a-HfO2 (6.7 OH/nm²), surface Hf atom (bonded to 6 O, and to S of the adsorbate; 3.3 Å below the adsorbate-free surface's top heavy atom) beside intact adsorbed PhSH, θ = 0.84 nm⁻²; PBEsol ΔSCF on r2SCAN+rVV10 geometries (remark: its lab check passed, but had no case like this; one small patch, and a learned potential made the glass; less sure for a transition metal in a compound); Hf 4f7/2 relative binding energy (substrate line set to zero): 0.22 eV
α-cristobalite SiO2(101) slab with single (Q3) silanols at a coverage of 4.9 nm⁻², Hf atom (in Cl3H2HfO3Zr; bonded to 2 O and 3 Cl) of the adsorbed product of the step Zr-O-H* + HfCl4 → Zr-O-HfCl3* + HCl (earlier: ZrCl4 binds at O-H and loses Cl as HCl, then H2O replaces the grafted group's Cl with OH, releasing HCl (three times)), θ = 0.61 nm⁻²; HSE06 ΔSCF on r2SCAN+rVV10 geometries (remark: not checked against measurements; the product may have lower forms; less sure for a transition metal in a compound); Hf 4f7/2 chemical shift referenced to the hafnium atom bonded to 4 Cl in the free HfCl4 molecule: -1.25 eV